r2SCAN predicts that Y3Al in Pm-3m, No. 221 has a calculated band gap of 0.00 eV.
GFN1-xTB (tight binding) gives Si2CN4 in Aea2, No. 41 (+2.4% uniaxial strain along [100], other dimensions held) a calculated band gap of 3.80 eV.
r2SCAN+D3(BJ) gives Hf4SiP in I422, No. 97 a calculated band gap of 0.00 eV.
PBEsol predicts that BaAgGa3 in I-4m2, No. 119 has a calculated band gap of 0.00 eV.